Computed values

We ran PBEsol on Sn migration by the vacancy mechanism in Nb in Im-3m (path: the lowest for long-range travel, on Nb's site, paired with a vacancy of Nb) (remark: this method makes the host too soft in shear; a rival form or path lies close; an unconfirmed saddle; this method missed its lab check) and found that its activation energy for migration under hydrostatic strain, volume change -1.5% is 0.791 eV, its activation energy for migration under hydrostatic strain, volume change +1.5% is 0.774 eV, its lowest migration barrier over all orientations under -2% biaxial strain in the (110) plane is 0.742 eV, its lowest migration barrier over all orientations under +2% biaxial strain in the (110) plane is 0.708 eV, its lowest migration barrier over all orientations with uniaxial stress along [100] giving -1% strain is 0.765 eV and its lowest migration barrier over all orientations with uniaxial stress along [100] giving +1% strain is 0.749 eV. When Zn diffusing interstitially in hafnon (hafnium silicate) (path: the lowest for long-range travel along one line, charge 0) is calculated with r²SCAN (remark: a rival form or path lies close; not checked against measurements), the activation energy for migration under hydrostatic strain, volume change -1.5% is 0.453 eV, the activation energy for migration under hydrostatic strain, volume change +1.5% is 0.518 eV, the activation energy for migration under -2% biaxial strain in the (001) plane is 0.686 eV, the activation energy for migration under +2% biaxial strain in the (001) plane is 0.219 eV, the lowest migration barrier over all orientations with uniaxial stress along [100] giving -1% strain is 0.556 eV and the lowest migration barrier over all orientations with uniaxial stress along [100] giving +1% strain is 0.449 eV. When S diffusing interstitially in 3C-silicon carbide in F-43m (path: the lowest for long-range travel, charge +2) is calculated with r²SCAN (remark: a rival form or path lies close; not checked against measurements), the activation energy for migration under hydrostatic strain, volume change -1.5% is 2.426 eV, the activation energy for migration under hydrostatic strain, volume change +1.5% is 2.543 eV, the lowest migration barrier over all orientations under -2% biaxial strain in the (001) plane is 2.210 eV, the lowest migration barrier over all orientations under +2% biaxial strain in the (001) plane is 2.399 eV, the lowest migration barrier over all orientations with uniaxial stress along [110] giving -1% strain is 2.464 eV and the lowest migration barrier over all orientations with uniaxial stress along [110] giving +1% strain is 2.497 eV. When Pt migration by the interstitial mechanism in θ-Al2O3 in C2/m (path: the lowest for long-range travel along one line, charge +2) is calculated with r²SCAN (remark: a rival form or path lies close; not checked against measurements), the activation energy for migration under hydrostatic strain, volume change -1.5% is 1.073 eV, the activation energy for migration under hydrostatic strain, volume change +1.5% is 1.160 eV, the activation energy for migration under +2% biaxial strain in the (001) plane is 1.381 eV, the hopping barrier at ε = -1% under uniaxial stress σ ∥ [100] is 1.245 eV and the hopping barrier at ε = +1% under uniaxial stress σ ∥ [100] is 0.996 eV. When In diffusing interstitially in boron nitride (BN) in F-43m (path: the lowest for long-range travel, charge +1) is calculated with r²SCAN (remark: not checked against measurements), the activation energy for migration under hydrostatic strain, volume change -1.5% is 6.399 eV, the activation energy for migration under hydrostatic strain, volume change +1.5% is 6.346 eV, the lowest migration barrier over all orientations under -2% biaxial strain in the (001) plane is 6.868 eV, the lowest migration barrier over all orientations under +2% biaxial strain in the (001) plane is 6.470 eV, the lowest migration barrier over all orientations with uniaxial stress along [110] giving -1% strain is 6.291 eV and the lowest migration barrier over all orientations with uniaxial stress along [110] giving +1% strain is 6.342 eV. We ran r²SCAN on S diffusing interstitially in 3C-gallium phosphide (path: the lowest for long-range travel, charge 0) (remark: not checked against measurements) and found that its activation energy for migration under hydrostatic strain, volume change -1.5% is 0.871 eV, its activation energy for migration under hydrostatic strain, volume change +1.5% is 0.830 eV, its lowest migration barrier over all orientations under -2% biaxial strain in the (001) plane is 0.829 eV, its lowest migration barrier over all orientations under +2% biaxial strain in the (001) plane is 0.789 eV, its lowest migration barrier over all orientations with uniaxial stress along [110] giving -1% strain is 0.850 eV and its lowest migration barrier over all orientations with uniaxial stress along [110] giving +1% strain is 0.883 eV. We ran r²SCAN on Ge diffusing interstitially in rhombohedral LAO in R-3c (path: the lowest for long-range travel along one line, charge +4) (remark: rough, as the host's stress is far from linear; a rival form or path lies close; not checked against measurements) and found that its activation energy for migration under hydrostatic strain, volume change -1.5% is 1.536 eV, its activation energy for migration under hydrostatic strain, volume change +1.5% is 1.340 eV and its activation energy for migration under +2% biaxial strain in the (001) plane is 1.251 eV. We ran r²SCAN on Sc-vacancy-assisted migration of Sc-site Hf in cubic scandia (path: the lowest for long-range travel, charge -2) (remark: a rival form or path lies close; not checked against measurements) and found that its activation energy for migration under hydrostatic strain, volume change -1.5% is 3.112 eV, its activation energy for migration under hydrostatic strain, volume change +1.5% is 3.225 eV, its lowest migration barrier over all orientations under -2% biaxial strain in the (001) plane is 2.776 eV, its lowest migration barrier over all orientations under +2% biaxial strain in the (001) plane is 2.908 eV, its lowest migration barrier over all orientations with uniaxial stress along [110] giving -1% strain is 3.084 eV and its lowest migration barrier over all orientations with uniaxial stress along [110] giving +1% strain is 3.120 eV.